transition-state theory on r²SCAN+rVV10 predicts that (1,3-cyclohexadiene)(p-cymene)ruthenium adsorbed on a full inhibitor layer of acetic acid (bound by AcOH + OH* → C2H3O2* + H2O; 0.7 per nm²) on methylated a-SiO2 (SiOCH model) with 2.8 Si-CH3 and 1.4 OH per nm² (1.45 nm² supercell) (remark: not checked against measurements; one patch of a glass that a learned potential made; the slab may have a lower form; with estimated vibrations) has a Arrhenius activation energy of molecular desorption (250 °C) of 0.64 eV, a log10 of the prefactor of molecular desorption in s⁻¹ (250 °C) of 18.9, a log10 of the rate constant of molecular desorption in s⁻¹ (150 °C) of 11.3 and a log10 of the rate constant of molecular desorption in s⁻¹ (250 °C) of 12.7.